crystal, symmetry, system, theory, remark, result
ZrAl8B18, C2/c, middle pair, HSE12+SOC, doubtful: it includes the strain energy of another functional's geometry, pair interaction energy E_int (negative values indicate attraction) 0.278 eV
D019 WIr₃ (10-10), -, 19.0 Å film, r2SCAN, -, average nearest-neighbor distance 2.688 Å; slab thickness between the outermost nuclei 17.26 Å; shortest interatomic distance 2.642 Å
Li4OBr2, I4/mmm, "(100) surface, 5.8 Å film", r2SCAN+D3(BJ)-ATM, -, calculated band gap 4.28 eV
hexagonal Pt₂Ni₁₂Si₇, "P-6, No. 174", "point defect Co_{Ni} (site 4 of 4), 8.33% Co", r2SCAN, -, "cell parameter a 9.926 Å; length of lattice vector c 2.764 Å; doped-site bond distance d_avg, averaged over the 13 nearest neighbours 2.549 Å; relative change in volume per atom -0.131 %"
NaBeSb, P63/mmc, "(11-20) surface, 8.3 Å film", PBEsol, -, calculated band gap 1.33 eV
FePd2O6, -, sheet, TM, doubtful, vacuum work function 7.17 eV
monoclinic Pd₈Au₂Te (100), "C2/m, No. 12", 13.7 Å film, r2SCAN, -, DOS within ~0.2 eV of E_F 0.749 states/eV per atom
orthorhombic Tl₂CrFI₃, "Immm, No. 71", -, HSE06, -, net spin moment 0.57 μ_B/atom
tetragonal Ir₂Co (110), "I4/mmm, No. 139", 9.4 Å film, PBEsol, -, vacuum work function 5.46 eV
monoclinic silicon diphosphate (SiP₂O₇), "P2₁/c, No. 14", "point defect Bi_{Si}, 1 in 4", PBEsol, doubtful, substitution energy 6.85 eV
monoclinic BaAgI₃ (001), "C2/m, No. 12", 20.3 Å film, r2SCAN, -, IP 5.51 eV
monoclinic Sc₅SeS₅ (100), "C2/m, No. 12", 5.5 Å film, LDA, -, vacuum work function 3.77 eV